Calculated properties

## formation of HOH2Si–SiHCl–NH2 from SiHCl and HOH2Si–NH2 by insertion
CCSD(T) (PySCF, basis: cc-pV(T+d)Z) results
insertion activation energy ΔE‡: -24.17 kJ/mol

## O-covered Tc(0001) under a strain of -2%
the mean of r2SCAN and BEEF-vdW results
O chemisorption energy at 1/4 ML: -3.48 eV
E_ads(O) from 1/4 to 1/2 ML: -3.22 eV
swap energy of the two topmost layers of the oxygen-covered surface: 0.00 eV/atom

## F migration along Si²⁺–O–Si³⁺ at the Si(110)/SiO2 interface in charge state -1 (model C, across site 11, Si–O–Si angle 135°)
PET-MAD (a learned potential) results
E_mig: 1.88 eV

## formation of H3CH2Si–B(OH)–SnH3 from B(OH) and H3CH2Si–SnH3 by insertion
ωB97M-V (PySCF) results
insertion activation energy ΔE‡: 46.91 kJ/mol

## Si diffusion at the SiO2/Si(001) interface via the CH2–Si⁴⁺–O path with CH2 replacing one O (model A, around 7, ∠Si–O–Si = 131° and 134°)
HSE06 (CP2K, on relaxed structures, auxiliary basis: admm-tz2p, force limit: 0.02) results
E_mig: 0.88 eV

## As-for-Si substitution in layer 2 of a-Ti0.50(Si,Ge)0.50/Si0.5Ge0.5 interface sample 12 (site 2, NN: 2 Ge + 2 Si)
HSE06 with spin–orbit coupling results
segregation energy E_seg from the bulk: -0.82 eV
shift in the Schottky barrier for electrons: -0.661 eV

## O-covered Pd(111) prepared by dosing 1 L of O2 at 450 K
kinetic Monte Carlo on r2SCAN (VASP) results
coverage of adsorbed oxygen: 0.03 ML

## oxygen on Re(0001) at +5% strain
r2SCAN (VASP, cutoff ev: 550, free layers: 3, k points: 16, layers: 7) results
O chemisorption energy at 1/4 ML: -4.07 eV
E_ads(O) from 1/4 to 1/2 ML: -3.90 eV
adsorption energy of oxygen on increasing the coverage from 1/2 to 1 ML: -3.37 eV

## Ga_Si defect coordinated to 2 Co and 3 Si at site 4 in plane 2 of Si/a-Co0.50Si0.50 junction sample 1
r2SCAN (VASP, unrelaxed, k points: 2) results
segregation energy E_seg from the bulk: -0.62 eV
shift in the Schottky barrier for electrons: 0.04 eV

## O2 on the Pt(111) surface strained by +2%, with 3/8 monolayer of preadsorbed oxygen placed apart from the pair
the mean of r2SCAN and BEEF-vdW results
O2 dissociation energy barrier ΔE‡: 0.45 eV
ΔE for dissociative adsorption of O2: -0.89 eV
work function before O2 adsorption: 6.05 eV

## Pt atom migrating along the Si(II)–O–Si(IV) linkage (across 30, 163° Si–O–Si angle) in model D of the interface between Si(110) and SiO2 strained by +2.0%
HSE06 (VASP, on a learned potential's structure, mesh: 2) results
defect formation energy E_form, taking the atom in crystalline silicon as the reference: 2.06 eV

## oxygen on a monolayer of Ru on Rh(111) at +9% strain
the mean of r2SCAN and BEEF-vdW results
O chemisorption energy at 1/4 ML: -3.50 eV
E_ads(O) from 1/4 to 1/2 ML: -2.74 eV
swap energy of the two topmost layers of the oxygen-covered surface: -0.026 eV/atom

## oxygen adsorbed on a single atomic layer of aluminum on osmium (0001)
the mean of r2SCAN and BEEF-vdW results
adsorption energy of oxygen on increasing the coverage from 1/2 to 1 ML: -4.81 eV
swap energy of the two topmost layers of the oxygen-covered surface: 1.7 eV/atom

## O adsorbed on monolayer Ru on Pt/Pd(111) under +0.8% strain
BEEF-vdW (VASP) results
O chemisorption energy at 1/4 ML: -2.98 eV

## phosphorus hopping via the 137° Si³⁺–O–Si³⁺ linkage at site 6 in model B of the Si(001)–SiO2 interface
hybrid DFT (HSE06) results
defect formation energy E_form, taking the atom in crystalline silicon as the reference: 3.95 eV
site energy difference (final site minus initial site): 0.280 eV
E_mig: 0.28 eV

## H hopping along O-Si⁴⁺-O in amorphous SiO2, model A (around 40: Si-O-Si 128° and 128°) with charge +1
HSE06 (VASP, on relaxed structures, cutoff ev: 700, fock grid: Normal) results
formation energy (references: atom in bulk crystalline Si, host with the same charge): -5.30 eV